[SOGGA] C2NRuW2 (Amm2, #38): theoretical band gap = 0.0 eV
[r²SCAN] Cs4H5K (R-3m, #166): atomic volume = 30 Å3/atom
[WC] Zr4FeNi (I422) (remark: doubtful: it includes the strain energy of another functional's geometry): enthalpy of mixing ΔH_mix from the I4/mcm end members Zr2Ni and Zr2Fe = 16.62 meV atom⁻¹
[LDA] BaPdAg2 (R-3m) (remark: doubtful: it includes the strain energy of another functional's geometry): formation energy from the elements = -0.2 eV atom⁻¹
[GGA-PBEsol] MnRh4Ta3 (I4/mmm, #139): C13 = 200.9 GPa, C33 = 406.7 GPa, C44 = 134.0 GPa, max. atomic spin moment ms = 2.686 μB, polycrystalline Poisson's ratio ν (Hill average) = 0.315, longitudinal wave velocity of the polycrystalline aggregate = 5.135 km s⁻¹
[rigid-ion Morse (force field)] Ba2SrTiSn2O9 (P-3m1): C44 = 83.30 GPa, highest Γ-point phonon frequency of the simulation cell = 808.8 1/cm, polycrystalline Poisson's ratio ν (Hill average) = 0.259, longitudinal wave velocity of the polycrystalline aggregate = 6.517 km s⁻¹, S-wave velocity of the polycrystalline material = 3.715 km s⁻¹, Debye temperature from elastic wave velocities = 517.5 K
[optPBE-vdW] HKSe (R3m, #160): bulk modulus = 14 GPa
[r²SCAN] InGa2 (R-3m): formation energy from the elements = 0.1 eV atom⁻¹